Computed values

LaPdAgAl2 [Cmme, No. 67], Zn_{Al} center (5-fold site), 1 in 12 by r2SCAN meta-GGA => density of states within about 0.4 eV of the Fermi level 0.613 states/eV per atom
Hf3Zr3CN3 [P1, No. 1], Ti_{Zr} center (next to 2 C and 4 N), 1 in 9 by r²SCAN+SOC => density of states within about 0.4 eV of the Fermi level 0.527 states/eV per atom
Ta2Se [P4/nmm], Pb substituting for Ta (13-fold site), 1 in 16 by optPBE-vdW => density of states within about 0.4 eV of the Fermi level 0.510 states/eV per atom
TiTaPt2Al4 [Pmm2, No. 25], C_{i}^{×} center, 32-atom cell by DFT (PBEsol) => density of states within about 0.4 eV of the Fermi level 0.585 states/eV per atom
AgCu4 [C2/m, No. 12], Co_{Cu} center, 1 in 24 by DFT (PBEsol) => density of states within about 0.4 eV of the Fermi level 0.367 states/eV per atom, spin polarisation near the Fermi level -20.19 %, net spin moment of the cell 1.297 μB, largest spin moment on one atom 1.364 μB
Hf3TaNb3C7 [Cm, No. 8] by OFR2 => density of states within about 0.4 eV of the Fermi level 0.284 states/eV per atom
C15 NbCo2 by TM => density of states within about 0.4 eV of the Fermi level 1.509 states/eV per atom
W2V2S5Te3 [P3m1, No. 156], Mo_{W} center (next to 6 Te), 1 in 6 by r²SCAN+rVV10 => density of states within about 0.4 eV of the Fermi level 0.261 states/eV per atom, spin polarisation near the Fermi level -7.02 %, net spin moment of the cell 5.875 μB, largest spin moment on one atom 1.109 μB
SnSi7 [P21/m, No. 11], Al_{Sn} center, 1 in 8 by HISS => density of states within about 0.4 eV of the Fermi level 0.084 states/eV per atom
Ta9Re2Si16 [P1], far pair by SG4 => density of states within about 0.4 eV of the Fermi level 0.392 states/eV per atom
Ba2AgGa4Ge3 [C222] by HISS => density of states within about 0.4 eV of the Fermi level 0.267 states/eV per atom
CaYSn2 [P4/mmm, No. 123], As_{Sn} center, 1 in 16 by r²SCAN+D3(BJ)-ATM+SOC => density of states within about 0.4 eV of the Fermi level 0.558 states/eV per atom
CdSn3Te4 [Pm-3m] by LAK (remark: doubtful) => density of states within about 0.4 eV of the Fermi level 0.139 states/eV per atom
hexagonal close-packed elemental ruthenium, Ir_{Ru} center, 1 in 36 by N12 => density of states within about 0.4 eV of the Fermi level 0.829 states/eV per atom
Mo2VReS8 [Cm, No. 8] by r²SCAN+D3(BJ) => density of states within about 0.4 eV of the Fermi level 0.385 states/eV per atom
Ca3Mg7In4 [P-1, No. 2], Ca_{Mg}^{×} center (next to 2 Ca, 3 In and 5 Mg), 28-atom cell by vdW-DF => density of states within about 0.4 eV of the Fermi level 0.504 states/eV per atom